Computed values

[Co(H2O)6]³⁺ + C3H4N2 ⇌ [Co(C3H4N2)(H2O)5]³⁺ + H2O in water, ligand, in any protonation state: pyrazole / r2SCAN-D4/SMD//B3LYP-D4 with no outer waters (remark: the same calculation in ωB97M-V/SMD missed its lab check; the method's mean absolute error on like measurements is 8.8 log units) / log10 of the complex formation constant at 25 °C: 7.2
aqueous complex formation ([Ni(H2O)6]^2+ + C2H6O2 = [Ni(C2H6O2)(H2O)4]^2+ + 2 H2O), ligand, in any protonation state: ethylene glycol / r2SCAN-D4/SMD//B3LYP-D4 with 12 explicit outer waters (remark: the same calculation in ωB97M-V/SMD missed its lab check; the method's mean absolute error on like measurements is 1.9 log units) / log10 of the complex formation constant at 25 °C: 2.0
[Ag(H2O)4]⁺(aq) + S2O3²⁻(aq) ⇌ [Ag(S2O3)(H2O)]⁻(aq) + 3 H2O, ligand, in any protonation state: thiosulfate / ωB97M-V/SMD//B3LYP-D4 with 12 explicit outer waters (remark: this method missed its lab check; the method's mean absolute error on like measurements is 1.8 log units) / log10 of the complex formation constant at 25 °C: 5.6 / standard reaction free energy ΔG° at 25 °C: -32.1 kJ mol⁻¹
complexation equilibrium Cu(C2H8N2)(H2O)⁺ + C2H8N2 = Cu(C2H8N2)2⁺ + H2O in aqueous medium, ligand, in any protonation state: ethylenediamine / ωB97M-V/SMD//B3LYP-D4 with no outer waters (remark: this method missed its lab check; the method's mean absolute error on like measurements is 8.1 log units) / log10 of the complex formation constant at 25 °C: 7.2 / standard reaction free energy ΔG° at 25 °C: -41.2 kJ mol⁻¹
[Hg(H2O)6]²⁺ + C2H3O2⁻ = [Hg(C2H3O2)(H2O)3]⁺ + 3 H2O (aqueous), ligand, in any protonation state: acetate / ωB97M-V/SMD//B3LYP-D4 with 12 explicit outer waters (remark: this method missed its lab check; the method's mean absolute error on like measurements is 1.8 log units; a structure keeps a stray imaginary mode) / log10 of the complex formation constant at 25 °C: 2.3 / standard reaction free energy ΔG° at 25 °C: -12.9 kJ mol⁻¹
[Sr(H2O)9]²⁺ + C2H4NO2⁻ = [Sr(C2H4NO2)(H2O)7]⁺ + 2 H2O (aqueous), ligand, in any protonation state: glycinate / ωB97M-V/SMD//B3LYP-D4 with no outer waters (remark: this method missed its lab check; the method's mean absolute error on like measurements is 8.1 log units) / log10 of the complex formation constant at 25 °C: 4.5 / standard reaction free energy ΔG° at 25 °C: -25.4 kJ mol⁻¹
reaction [Fe(H2O)6]²⁺ + C3H3N2⁻ ⇌ [Fe(C3H4N2)(OH)(H2O)4]⁺ + H2O in aqueous solution, ligand, in any protonation state: pyrazole / ωB97M-V/C-PCM//B3LYP-D4 with no outer waters (remark: the same calculation in ωB97M-V/SMD missed its lab check) / log10 of the complex formation constant at 25 °C: 16.7
the aqueous equilibrium [Zn(H2O)6]²⁺ + C2H6O2 ⇌ [Zn(C2H6O2)(H2O)4]²⁺ + 2 H2O, ligand, in any protonation state: ethylene glycol / PBE0-D3(BJ)/SMD//B3LYP-D4 with no outer waters (remark: the same calculation in ωB97M-V/SMD missed its lab check; the method's mean absolute error on like measurements is 8.8 log units) / log10 of the complex formation constant at 25 °C: 0.4
aqueous equilibrium [Ce(H2O)8]³⁺ + C3H2O4²⁻ ⇌ [Ce(C3H2O4)(H2O)8]⁺, ligand, in any protonation state: malonate / LC-ωPBE-D3(BJ)/SMD//B3LYP-D4 with no outer waters (remark: the same calculation in ωB97M-V/SMD missed its lab check; the method's mean absolute error on like measurements is 8.8 log units) / log10 of the complex formation constant at 25 °C: 9.5
reaction [Ru(H2O)6]³⁺ + C3H6NO2⁻ ⇌ [Ru(C3H6NO2)(H2O)4]²⁺ + 2 H2O in aqueous solution, ligand, in any protonation state: L-alaninate / ωB97M-V/SMD//B3LYP-D4 with 12 explicit outer waters (remark: this method missed its lab check; the method's mean absolute error on like measurements is 1.8 log units) / log10 of the complex formation constant at 25 °C: 15.9 / standard reaction free energy ΔG° at 25 °C: -90.8 kJ mol⁻¹
reaction [Ga(C2H3O2)(H2O)5]²⁺ + C2H3O2⁻ ⇌ [Ga(C2H3O2)2(H2O)4]⁺ + H2O in aqueous solution, ligand, in any protonation state: acetate / r2SCAN-D4/SMD//B3LYP-D4 with 12 explicit outer waters (remark: the same calculation in ωB97M-V/SMD missed its lab check; the method's mean absolute error on like measurements is 1.9 log units; a structure keeps a stray imaginary mode) / log10 of the complex formation constant at 25 °C: 2.2
ligand exchange in water ([Au(H2O)2]⁺ + CH2N5⁻ ⇄ [Au(CH2N5)(H2O)] + H2O), ligand, in any protonation state: 5-aminotetrazolate / PBE0-D3(BJ)/SMD//B3LYP-D4 with 12 explicit outer waters (remark: the same calculation in ωB97M-V/SMD missed its lab check; the method's mean absolute error on like measurements is 2.2 log units) / log10 of the complex formation constant at 25 °C: 14.2
[Ru(H2O)6]³⁺ + C6H5N3 ⇌ [Ru(C6H5N3)(H2O)5]³⁺ + H2O in water, ligand, in any protonation state: benzotriazole / PBE0-D3(BJ)/SMD//B3LYP-D4 with 12 explicit outer waters (remark: the same calculation in ωB97M-V/SMD missed its lab check; the method's mean absolute error on like measurements is 2.2 log units; a structure keeps a stray imaginary mode) / log10 of the complex formation constant at 25 °C: 4.5
[SnCl(H2O)5]3+ + Cl- = [SnCl2(H2O)4]2+ + H2O (aqueous) / ωB97M-V/SMD//B3LYP-D4 with 12 explicit outer waters plus a DLPNO-CCSD(T) correction found without them (remark: the same calculation in ωB97M-V/SMD missed its lab check; the method's mean absolute error on like measurements is 2.3 log units) / log10 of the complex formation constant at 25 °C: 6.2
[Cu(H2O)4]⁺(aq) + C3H5NO2S²⁻(aq) ⇌ [Cu(C3H5NO2S)(H2O)]⁻(aq) + 3 H2O, ligand, in any protonation state: L-cysteinate / ωB97M-V/C-PCM//B3LYP-D4 with no outer waters (remark: the same calculation in ωB97M-V/SMD missed its lab check) / log10 of the complex formation constant at 25 °C: 21.8
the aqueous equilibrium [TaF5(H2O)2] + F⁻ ⇌ [TaF6]⁻ + 2 H2O / r2SCAN-D4/SMD//B3LYP-D4 with 12 explicit outer waters (remark: the same calculation in ωB97M-V/SMD missed its lab check; the method's mean absolute error on like measurements is 1.9 log units) / log10 of the complex formation constant at 25 °C: 3.7
ligand exchange in water ([Au(H2O)2]⁺ + C3H3N2⁻ ⇄ [Au(C3H4N2)(OH)] + H2O), ligand, in any protonation state: imidazole / ωB97M-V/SMD//B3LYP-D4 with 12 explicit outer waters (remark: this method missed its lab check; the method's mean absolute error on like measurements is 1.8 log units) / log10 of the complex formation constant at 25 °C: 20.2 / standard reaction free energy ΔG° at 25 °C: -115.4 kJ mol⁻¹
the aqueous equilibrium [Zn(H2O)6]²⁺ + CO3²⁻ ⇌ [Zn(HCO3)(OH)(H2O)3] + 2 H2O, ligand, in any protonation state: carbonate / DLPNO-CCSD(T)/CBS//B3LYP-D4 plus ωB97M-V/SMD solvation with no outer waters (remark: the same calculation in ωB97M-V/SMD missed its lab check; the method's mean absolute error on like measurements is 9.5 log units) / log10 of the complex formation constant at 25 °C: 17.9
complex formation equilibrium [In(C2H8N2)(H2O)4]³⁺ + C2H8N2 ⇄ [In(C2H8N2)2(H2O)2]³⁺ + 2 H2O in aqueous medium, ligand, in any protonation state: ethylenediamine / ωB97M-V/C-PCM//B3LYP-D4 with no outer waters (remark: the same calculation in ωB97M-V/SMD missed its lab check) / log10 of the complex formation constant at 25 °C: 19.7
binding of F⁻ to [TiF5(H2O)]²⁻ in water to give [TiF6]³⁻ and H2O / ωB97M-V/C-PCM//B3LYP-D4 with no outer waters (remark: the same calculation in ωB97M-V/SMD missed its lab check) / log10 of the complex formation constant at 25 °C: 5.3
[Ru(NH2OH)(H2O)5]³⁺ + NH2OH ⇌ [Ru(NH2OH)2(H2O)4]³⁺ + H2O in water, ligand, in any protonation state: hydroxylamine / r2SCAN-D4/SMD//B3LYP-D4 with 12 explicit outer waters (remark: the same calculation in ωB97M-V/SMD missed its lab check; the method's mean absolute error on like measurements is 1.9 log units) / log10 of the complex formation constant at 25 °C: 8.8
the aqueous equilibrium [Ru(NH3)3(H2O)3]²⁺ + NH3 ⇌ [Ru(NH3)4(H2O)2]²⁺ + H2O / PBE0-D3(BJ)/SMD//B3LYP-D4 with no outer waters (remark: the same calculation in ωB97M-V/SMD missed its lab check; the method's mean absolute error on like measurements is 8.8 log units) / log10 of the complex formation constant at 25 °C: 8.4
displacement of 2 H2O from aqueous [In(H2O)6]³⁺ by one C4H4O6²⁻ ion to form [In(C4H4O6)(H2O)4]⁺, ligand, in any protonation state: L-tartrate / ωB97M-V/C-PCM//B3LYP-D4 with no outer waters (remark: the same calculation in ωB97M-V/SMD missed its lab check) / log10 of the complex formation constant at 25 °C: 26.8
reaction [Ni(H2O)6]²⁺ + C6H4N3⁻ ⇌ [Ni(C6H4N3)(H2O)5]⁺ + H2O in aqueous solution, ligand, in any protonation state: benzotriazole / r2SCAN-D4/SMD//B3LYP-D4 with 12 explicit outer waters (remark: the same calculation in ωB97M-V/SMD missed its lab check; the method's mean absolute error on like measurements is 1.9 log units) / log10 of the complex formation constant at 25 °C: 7.4
aqueous complex formation ([Cu(C2H3N3)(H2O)5]^2+ + C2H3N3 = [Cu(C2H3N3)2(H2O)3]^2+ + 2 H2O), ligand, in any protonation state: 1,2,4-triazole / r2SCAN-D4/SMD//B3LYP-D4 with no outer waters (remark: the same calculation in ωB97M-V/SMD missed its lab check; the method's mean absolute error on like measurements is 8.8 log units) / log10 of the complex formation constant at 25 °C: 2.5
[Pb(H2O)6]²⁺ + HO2⁻ = [Pb(HO2)(H2O)4]⁺ + 2 H2O (aqueous), ligand, in any protonation state: peroxide / ωB97M-V/C-PCM//B3LYP-D4 with no outer waters (remark: the same calculation in ωB97M-V/SMD missed its lab check) / log10 of the complex formation constant at 25 °C: 19.9
ligand substitution [Y(H2O)8]³⁺ + C2O4²⁻ → [Y(C2O4)(H2O)7]⁺ + H2O in water, ligand, in any protonation state: oxalate / r2SCAN-D4/SMD//B3LYP-D4 with no outer waters (remark: the same calculation in ωB97M-V/SMD missed its lab check; the method's mean absolute error on like measurements is 8.8 log units) / log10 of the complex formation constant at 25 °C: 12.9
the aqueous equilibrium [Al(H2O)6]³⁺ + C3H5O3⁻ ⇌ [Al(C3H5O3)(H2O)4]²⁺ + 2 H2O, ligand, in any protonation state: L-lactate / PBE0-D3(BJ)/SMD//B3LYP-D4 with 12 explicit outer waters (remark: the same calculation in ωB97M-V/SMD missed its lab check; the method's mean absolute error on like measurements is 2.2 log units) / log10 of the complex formation constant at 25 °C: 6.6
aqueous complexation reaction [Co(NH3)2(H2O)4]2+ + NH3 = [Co(NH3)3(H2O)3]2+ + H2O / ωB97M-V/C-PCM//B3LYP-D4 with no outer waters (remark: the same calculation in ωB97M-V/SMD missed its lab check) / log10 of the complex formation constant at 25 °C: 3.8
aqueous complex formation ([Hg(H2O)6]^2+ + C2H8N2 = [Hg(C2H8N2)(H2O)4]^2+ + 2 H2O), ligand, in any protonation state: ethylenediamine / r2SCAN-D4/SMD//B3LYP-D4 with 12 explicit outer waters (remark: the same calculation in ωB97M-V/SMD missed its lab check; the method's mean absolute error on like measurements is 1.9 log units; a structure keeps a stray imaginary mode) / log10 of the complex formation constant at 25 °C: 12.6
aqueous-phase displacement of H2O from the [Co(H2O)6]²⁺ ion by Cl⁻ to form [CoCl(H2O)5]⁺ / ωB97M-V/SMD//B3LYP-D4 with 12 explicit outer waters (remark: this method missed its lab check; the method's mean absolute error on like measurements is 1.8 log units) / log10 of the complex formation constant at 25 °C: 1.1 / standard reaction free energy ΔG° at 25 °C: -6.4 kJ mol⁻¹
aqueous complex formation ([Mn(H2O)6]^2+ + C2H7NO = [Mn(C2H7NO)(H2O)4]^2+ + 2 H2O), ligand, in any protonation state: ethanolamine / ωB97M-V/SMD//B3LYP-D4 with no outer waters (remark: this method missed its lab check; the method's mean absolute error on like measurements is 8.1 log units) / log10 of the complex formation constant at 25 °C: 4.6 / standard reaction free energy ΔG° at 25 °C: -26.1 kJ mol⁻¹